{"formula": "Tl2Te", "sg": "R-3m", "xc": "HSE06+D3", "formation energy [eV per atom]": -0.21, "experiment": "Tl2Te (C2/c): formation enthalpy = -19.2 kcal/mol (298 K)"}
{"formula": "KNaSi₂O₅", "sg": "#14", "xc": "r²SCAN+rVV10", "net magnetic moment [μB per atom]": 0.00}